rev-vdW-DF2 run on splitting of surface-bound SiH₃SiH into surface-bound SiH₃ and SiH on the Si-terminated (210) face of TiSi (b shortest, a longest) finished: Si-Si distance in the transition state (breaking bond) = 3.65 Å, magnitude of the transition state's imaginary frequency (rigid slab) = 45 cm-1, net Bader charge on the adsorbate in the transition state = -0.83 e, zero-point correction to the forward barrier = -0.04 eV
r2SCAN-D4//ωB97X-D3(BJ) run on gas-phase dissociative ionization e⁻ + Si(CH2SiMe3)(OMe)3 → Si(OMe)3⁺ + CH2SiMe3 + 2 e⁻ (remark: not checked against measurements) finished: thermochemical threshold energy at 0 K = 10.08 eV
DFT (LDA) run on wurtzite GaN with 8.33% Be and 8.33% Zr on the cation sublattice, 0 GPa, Ga₄₀Be₄Zr₄N₄₈ quasirandom supercell, single configuration (remark: not checked against measurements) finished: longitudinal sound speed along c at open circuit = 7.72 km/s
r2SCAN+rVV10 run on hydrogenated amorphous silicon carbide (SiC:H) with 42% H (modelled as Si40C44H60), reaction Si-H + NH3 → Si-NH2 + H2 of one molecule with one Si-H bond, at one 1.49 Å bond picked as typical, with the attacked Si bonded to 2 H and 2 C, and the leaving H to 1 Si (remark: the glass is a bond-switching model) finished: zero-point correction to the energy of the molecule beside the bond before it reacts (relative to the free gas and the empty glass) = 0.07 eV, zero-point correction to the transition-state energy (relative to the free gas and the empty glass) = -0.06 eV, zero-point correction to the reaction energy (from the free gas and the empty glass, with the by-product removed to the gas) = -0.16 eV
DD-PBE0 on HSE06 geometries run on 4H-SiC, silicon self-interstitial, 4H polytype, charge +3, spin 1/2, about C3v symmetry, nucleus: C with 4 Si at 1.88 to 1.90 Å, 4.47 Å from the atom with the most spin (remark: this charge is never the stable one) finished: isotropic ¹³C hyperfine coupling a = 6.19 MHz, axial ¹³C hyperfine coupling b (A∥ = a + 2b) = 0.33 MHz, net spin on the atom (in its Voronoi cell) = 0.002 electrons
DFT-r2SCAN run on V_O in a-In-Ga-Zn-O (In:Ga:Zn = 1:1:4) (remark: a learned potential made the glass; not checked against measurements) finished: standard deviation over samples of the long-range migration barrier from the deepest site (charge +2) = 0.10 eV
B2GP-PLYP-D3(BJ)//ωB97X-D3(BJ) run on MoH₂F + F channel of gas-phase MoH₂F₂ dissociation (remark: not checked against measurements; a ground state's spin is unsure) finished: bond dissociation energy at 0 K = 5.38 eV
PBEsol on rescaled r2SCAN geometries run on Nb in Im-3m, cubic, isolated [110] nanowire with a diameter of 0.63 nm, made, temperature 300 K, axial current flow, 8 atoms in the 1D unit cell (remark: not checked against measurements; very sensitive to the Fermi level) finished: ballistic conductance = 3.08 G₀, ballistic conductance per cross-sectional area = 0.783 ×10¹⁵ S/m², ratio to the bulk's ballistic conductance per area = 0.409, ratio to the bulk's conductivity (at the same constant relaxation time) = 0.259
DFT-r2SCAN run on TiNi2Cu in Pmmn, r2SCAN structure, axes a < c < b finished: mean Fermi velocity = 4.27 ×10⁵ m/s
r2SCAN+rVV10 run on amorphous Si3N4 with 4.3 NH2 and 4.3 NH per nm², reaction N-H* + Hf(NMe2)4 → N-Hf(NMe2)3* + HNMe2 (first ligand exchange), 1.16 nm² supercell (remark: this method missed its lab check on barriers; its edge-sharing tetrahedra may be unusually reactive; one patch of a glass that a learned potential made) finished: transition-state energy (relative to the separated reactants) = -0.76 eV, reverse barrier (from the adsorbed products) = 0.66 eV, overall barrier (largest rise from any state to a later one, desorption included) = 0.70 eV
rev-vdW-DF2 run on Ta(NtBu)(NEt2)3 adsorbed on bare TiN(100), adsorbed as the whole molecule, 0.56 per square nanometre (remark: the same calculation in r2SCAN+rVV10 missed its lab check) finished: adsorption energy (negative if bound) = -1.27 eV
scalar-relativistic Hartree-Fock run on Sn + Te system (two neutral atoms in free space), lowest state identified, atoms colliding head-on, vs. initial relative kinetic energy (remark: not checked against measurements) finished: distance of closest approach (at 1000 eV) = 0.739 Å, distance of closest approach (at 3000 eV) = 0.532 Å
a collision-limit estimate on ωB97M-V//PBE0-D3(BJ) run on the gas-phase reaction In(SiMe3)3 → In(SiMe3)2 + SiMe3 (remark: not checked against measurements) finished: log10 of an upper bound on the high-pressure rate constant in s⁻¹ (200 °C) = -9.1, log10 of an upper bound on the high-pressure rate constant in s⁻¹ (300 °C) = -4.1, log10 of an upper bound on the high-pressure rate constant in s⁻¹ (400 °C) = -0.6
HSE06 on r2SCAN+rVV10 geometries run on free-standing (110) slab of tetragonal (P42/nmc) ZrO₂ with 4 cation layers, Miller indices referred to a 3.6 × 3.6 × 5.2 Å cell, 2 H₂O adsorbed per 26 Å² surface cell on each side (remark: not checked against measurements) finished: energy relative to the bulk monoclinic (P21/c) phase and free H2O at 0 K = 46.7 meV per cation, energy of the crystal that it was cut from relative to the bulk monoclinic (P21/c) phase = 95.3 meV per cation
r2SCAN+rVV10 run on tetragonal (P42/nmc) ZrO2 with Sc on 6.25% of the cation sites and compensating vacancies on 1.56% of the O sites, clamped to the polar phase's (111) plane at 0% biaxial strain, in its own lowest orientation, one quasi-random Zr30Sc2O63 cell (remark: this method missed its lab check) finished: mean static permittivity (at fixed strain) = 44.4, static permittivity normal to the film (at fixed strain, with its fourfold axis at about 55° to the film's normal) = 43.6, lowest principal static permittivity (at fixed strain) = 19.4, middle principal static permittivity (at fixed strain) = 56.0, highest principal static permittivity (at fixed strain) = 57.8
RPBE//rev-vdW-DF2 run on Ni₂Si in Pnma, orthorhombic, (101) face, outer planes as cut: Ni/Ni/Si/Ni at depths of 0.0/0.9/1.1/1.4 Å, axes: 5.0 × 3.7 × 7.0 Å (remark: not checked against measurements) finished: work function = 4.47 eV; vs expt.: Ni2Si (Pnma): work function = 4.9 eV
harmonic transition-state theory on rev-vdW-DF2 run on MoSi₂(10-11) surface reaction MoOBr₂* → MoBr₂* + O* (hexagonal crystal structure, Si-terminated slab) (remark: this method missed its lab check on barriers) finished: log10 of the forward rate constant in s⁻¹ (200 °C) = 0.5, log10 of the forward rate constant in s⁻¹ (300 °C) = 2.7, log10 of the forward rate constant in s⁻¹ (400 °C) = 4.2, log10 of the backward rate constant in s⁻¹ (300 °C, per site at unit coverages) = 5.4
transition-state theory on optB88-vdW//r2SCAN+rVV10 run on amorphous Al2O3 with 7.2 OH per nm², reaction [C2H5O]* + MoOCl4 → Cl* + [C2H5O]MoOCl3 at a full inhibitor layer of ethanol (bound by EtOH + OH* → C2H5O* + H2O; 5.4 per nm²), 1.11 nm² cell, gas at 10 Pa (remark: not checked against measurements; from a constrained structure, not a true saddle; one patch of a glass that a learned potential made; the slab has a lower form; with estimated vibrations) finished: Arrhenius activation energy of the reaction from the adsorbed state (400 °C) = 0.38 eV, log10 of the rate constant of the reaction from the adsorbed state in s⁻¹ (400 °C) = 10.0, log10 of the reverse rate constant in s⁻¹ (400 °C) = 8.3, log10 of the reaction probability per collision (400 °C) = -2.2
rev-vdW-DF2 run on *CH₂CC + *O → *CHCC + *OH on Ru(10-11) (remark: this method missed its lab check) finished: activation barrier from the separately adsorbed reactants = 1.70 eV
LDA on r2SCAN+rVV10 geometries run on freestanding HfO₂ membrane with (011) faces and 8 cation layers, derived from the polar oIII polymorph (Pca2_1), polarization along c, HF adsorbed on both sides, 1 per side per 37 Å² surface cell (remark: not checked against measurements) finished: energy of the crystal that it was cut from relative to the bulk monoclinic (P21/c) phase = 48.6 meV per cation
DFT-r2SCAN run on Si (Fd-3m) with Ga on 0.781% of the Si sites (3.9×10²⁰ cm⁻³), periodic array of neutral dopants, at the undoped r2SCAN lattice, no spin-orbit coupling (remark: not checked against measurements) finished: Fermi level below the valence band edge (undoped host with as many holes in jellium) = 0.164 eV
DFT-HSE06 run on wurtzite GaN doped with Si (12.5% of cation sites), charge-compensated by cation vacancies (4.17% of cation sites), zero stress, one Ga₄₀Si₆N₄₈ special quasirandom structure (SQS), single-domain (remark: not checked against measurements) finished: piezoelectric constant e33 = 0.79 C/m², piezoelectric constant e31 = -0.37 C/m², piezoelectric constant e15 = -0.29 C/m², piezoelectric constant e31,f of a clamped film = -0.56 C/m²
HSE06 on r2SCAN geometries run on amorphous gallium-zinc oxide (1:1 Ga:Zn), Zn atom (bonded to 4 O; 3.75 Å from the defect) at an O vacancy holding two H (charge +2; as one H on metal and a hydroxyl; the missing O was bonded to 2 Ga and 1 Zn; nearest metals Ga at 1.7 Å, Ga at 2.1 Å, Zn at 2.2 Å, Zn at 3.3 Å and Zn at 3.5 Å) (remark: such values missed their lab check; a learned potential made the glass) finished: quadrupole coupling C_Q of ⁶⁷Zn = 30.5 MHz
a collision-limit estimate on PBE0-D3(BJ) with Lindemann falloff run on the gas-phase reaction Al(C2H5)I2 → Al(C2H5)I + I (remark: not checked against measurements) finished: log10 of an upper bound on the rate constant in s⁻¹ (300 °C, in 100 Pa of N2) = -13.0
DFT-r2SCAN run on amorphous multicomponent oxide with In, Ga and Zn cations in a mole ratio of 1:3:6, Ga atom (bonded to 4 O; 2.07 Å from the defect) at an O vacancy (charge +2; the missing O was bonded to 1 Ga and 3 Zn; nearest metals Ga at 2.1 Å, Zn at 2.4 Å, Zn at 2.4 Å, Zn at 2.6 Å and Zn at 2.9 Å) (remark: not checked against measurements; a learned potential made the glass; includes a lasting rearrangement of the glass; without the cell's charged background, about 0.2 eV higher per unit of positive charge; with the core hole its sign may differ) finished: initial-state Ga 1s binding-energy shift (relative to its element's mean in the defect-free film) = -0.17 eV, initial-state Ga 1s binding-energy shift (relative to the same atom without the defect) = -0.29 eV
harmonic transition-state theory on RPBE//rev-vdW-DF2 run on the reaction SiH3OC(CH3)(CHC(CH3)(O))* → acac* + SiH3* on Ir(211), acac: acetylacetonate (remark: a lower, chelated state may have been missed; the path may rise further; the barrier may be far too high, as the path may not begin at the reactant's lowest pose; it probably has a faster way to split; only an estimate, as no saddle converged; a reactant or product has no intact minimum; further bonds break past the saddle) finished: log10 of the forward rate constant in s⁻¹ (200 °C) = 9.2, log10 of the forward rate constant in s⁻¹ (300 °C) = 9.8, log10 of the forward rate constant in s⁻¹ (400 °C) = 10.3
r2SCAN+rVV10 run on amorphous silicon oxycarbide with 9% C and no H (modelled as Si42C10O64), reaction Si-O + H2 → Si-H + H-O of one molecule with one Si-O bond, at one 1.7 Å bond picked for a low transition state, with the attacked Si bonded to 3 O and 1 C, and the leaving O to 2 Si at an angle of 125° to the bond (remark: this method missed its lab check on reaction energies; the glass is a bond-switching model) finished: free energy of reaction (each gas at 1 bar, 25 °C) = 0.18 eV, free energy of reaction (each gas at 1 bar, 400 °C) = 0.66 eV, free energy of reaction (each gas at 1 bar, 900 °C) = 1.30 eV
RPBE//rev-vdW-DF2 run on AlH₃(N(CH₃)₃)/Al₃Sc(111) (Al/Sc termination) (remark: the same calculation in rev-vdW-DF2 missed its lab check; some starts fell apart, so it may be short-lived) finished: adsorption energy (negative if bound) = -0.69 eV, formation energy (against Al(s), CH4(g), NH3(g) and H2(g)) = 2.68 eV
ωB97M-V//PBE0-D3(BJ) run on gas-phase reaction Si(NMe2)(OH)3 → Si(OH)3 + NMe2 (remark: not checked against measurements) finished: bond dissociation enthalpy at 298 K = 431.6 kJ/mol, Gibbs energy of reaction at 298 K and 1 bar = 375 kJ/mol, Gibbs energy of reaction at 500 K and 1 bar = 336 kJ/mol, Gibbs energy of reaction at 700 K and 1 bar = 297 kJ/mol
r2SCAN+rVV10//rev-vdW-DF2 run on Si-terminated Mo₅Si₃(110) with an adlayer of Mo atoms, supercell area of 1.01 nm² (remark: not checked against measurements; lies above a mixture of thinner and denser layers in rev-vdW-DF2) finished: mean formation energy per adsorbate (4.0 per nm², against Mo(s)) = 1.13 eV, mean formation energy per adsorbate (6.0 per nm², against Mo(s)) = 0.94 eV, mean formation energy per adsorbate (8.0 per nm², against Mo(s)) = 0.90 eV, mean formation energy per adsorbate (9.9 per nm², against Mo(s)) = 0.80 eV, mean formation energy per adsorbate (11.9 per nm², against Mo(s)) = 0.67 eV
r2SCAN+rVV10//rev-vdW-DF2 run on adlayer of ScCp on Sc/Si-terminated ScSi(010) (axes c < a < b), supercell area of 1.6 nm² (remark: not checked against measurements; lies above a mixture of thinner and denser layers in rev-vdW-DF2; may be too high, as it was run without spin) finished: mean formation energy per adsorbate (1.3 per nm², against Sc(s), CH4(g) and H2(g)) = 4.70 eV
DD-RSH-CAM run on 2H-MoS2 in P63/mmc, Bi on S's site (remark: spin-orbit coupling matters here, and is left out; this method missed its lab check) finished: transition level above valence band (0/-1) = 0.23 eV, transition level below conduction band (0/-1) = 1.24 eV